When one vanadium atom on an unsupported 1H-phase TaS$_2$ monolayer with one sulfur vacancy on the upper side (at the transition state for passing through) is calculated with rev-vdW-DF2, the height above the sheet's mid-plane is -0.68 Å, the Bader charge of V is 1.07 e, the Hirshfeld moment of V is 0.00 μB, the net spin moment is 0 μB, the shortest V-S distance is 2.22 Å and the shortest V-Ta distance is 2.63 Å. We ran r2SCAN+rVV10 on one Ti atom on a free-standing 1H-WSe$_2$ sheet with an O impurity on one Se site of the upper surface (where it lands from above) (remark: this method missed its lab check) and found that its height above the sheet's mid-plane is 2.15 Å. We ran r2SCAN+rVV10 on one Ag atom on free-standing monolayer 1H-WSe2 with one W vacancy (where it lands from above) (remark: this method missed its lab check) and found that its height above the sheet's mid-plane is 0.15 Å. When single Ni atom on free-standing monolayer 1H-MoS$_2$ with a V_MoS3 vacancy complex (one Mo and three neighbouring S, cut from the upper face) (where it lands from above) is calculated with r2SCAN+rVV10 (remark: this method missed its lab check), the height above the sheet's mid-plane is -0.39 Å. When one Sb atom on a substrate-free 1T-PtSe$_2$ single layer with an isolated Se vacancy in the upper atomic plane of Se (where it lands from above) is calculated with r2SCAN+rVV10 (remark: this method missed its lab check), the height above the sheet's mid-plane is 1.54 Å. When one In atom on a substrate-free 1T-TiS$_2$ single layer with an isolated S vacancy in the upper atomic plane of S (at the transition state for passing through) is calculated with r2SCAN+rVV10, the height above the sheet's mid-plane is -2.27 Å, the Bader charge of In is 1.11 e, the Hirshfeld moment of In is 0.24 μB, the net spin moment is 3 μB, the shortest In-S distance is 2.40 Å and the deformation energy of the sheet is 3.80 eV. We ran r2SCAN+rVV10 on one Ir atom on free-standing monolayer 1H-MoTe2 with one Te vacancy in the upper face (where it lands from above) (remark: this method missed its lab check) and found that its height above the sheet's mid-plane is 1.22 Å. We ran r2SCAN+rVV10 on one titanium atom on an unsupported 1H-phase MoS$_2$ monolayer with one sulfur vacancy on the upper side (where it lands from below) (remark: this method missed its lab check) and found that its height above the sheet's mid-plane is -3.01 Å. We ran r2SCAN+rVV10 on one aluminum atom on an unsupported hexagonal BN monolayer with a 21.8° tilt boundary of five- and seven-membered rings, with N-N bonds (where it lands from below) (remark: this method missed its lab check) and found that its height above the sheet's mid-plane is -2.44 Å. When one iridium atom on an unsupported 1H-phase MoS$_2$ monolayer with one sulfur vacancy on the upper side (at the transition state for passing through) is calculated with r2SCAN+rVV10, the height above the sheet's mid-plane is -0.65 Å, the Bader charge of Ir is -0.17 e, the Hirshfeld moment of Ir is 0.11 μB, the net spin moment is 1 μB, the shortest Ir-S distance is 2.20 Å and the shortest Ir-Mo distance is 2.37 Å. We ran r2SCAN+rVV10 on single Ir adatom on a free-standing h-BN monolayer containing a single N vacancy (where it lands from above) (remark: this method missed its lab check) and found that its height above the sheet's mid-plane is 1.45 Å. We ran r2SCAN+rVV10 on one Y atom on free-standing monolayer 1H-MoS2 with a vacancy of one Mo and three of its S neighbours (cut from the upper face) (where it lands from above) (remark: this method missed its lab check) and found that its height above the sheet's mid-plane is 0.75 Å.